DFT results

## Cu2.667Ag0.333PSe4 [No. 31], configurationally random alloy
HSE06 results
calculated band gap: 1.1 eV

## orthorhombic LiGaSiO4 [No. 33], (110)-oriented surface, Li-terminated, with O and LiO beneath, from the bulk band edges
HSE06 results
electron affinity: 2.5 eV

## Ir2S3 [Pbcn], Cl on S's site, site 8d at 0.15 0.11 0.39, in the growth that favours it most
r2SCAN with HSE06 band edges results
remark: further charges may be stable
formation energy with Fermi level in mid gap: 1.80 eV

## GaAs, Mo in an interstitial position, defect formation energy minimized over growth conditions
r2SCAN with HSE06 band edges results
formation energy with Fermi level at valence band top (charge +2): 2.81 eV
formation energy with Fermi level at valence band top (charge +1): 3.12 eV
formation energy with Fermi level at valence band top (charge 0): 3.90 eV
formation energy with Fermi level at valence band top (charge -1): 5.97 eV

## Tl2Nb6VCl18 [R-3], (01-12) surface, ending in Tl over Cl
r2SCAN+U results
outer atoms move out from slab middle (Tl): -0.28 Å

## monoclinic Cu2(OH)3Cl [No. 11]
r2SCAN+rVV10 results
exfoliation energy: 45.0 meV/Å²
exfoliation energy: 85 meV/atom
exfoliation energy without relaxing the layer: 54.4 meV/Å²
layer ionisation energy: 5.43 eV

## scheelite SrWO4 [No. 88], W-site Nb
r2SCAN with HSE06 band edges results
remark: further charges may be stable
unpaired electrons (charge +1): 0.00
unpaired electrons (charge 0): 1
unpaired electrons (charge -1): 0.00

## tetragonal LiGeBO4 [No. 82], Ge vacancy
r2SCAN with HSE06 band edges results
unpaired electrons (charge -4): 0.00